Computed values

Within r2SCAN ΔSCF on r2SCAN+rVV10 geometries, an O atom (in H3HfO3; bonded to H and Hf; accepting an H bond from O; one of 3 alike) of the adsorbed product of the step O-HfCl(OH)2* + H2O → O-Hf(OH)3* + HCl (earlier: HfCl4 binds at O-H and loses Cl as HCl, then H2O replaces the grafted group's Cl with OH, releasing HCl (twice)) on α-cristobalite SiO2 (101) with silanol number α_OH = 4.9 nm⁻² (single silanols) (0.61 nm⁻² coverage) (remark: not checked against measurements; the product may have lower forms) is found to have a XPS chemical shift of O 1s vs. O bonded to 2 H in H2O(g) of -2.17 eV, an O 1s XPS shift due to initial-state effects, relative to O with 2 bonded H neighbors in H2O vapor of 0.32 eV and a core-hole screening part of the O 1s CLS relative to O coordinated to 2 H in an isolated H2O molecule of -2.49 eV.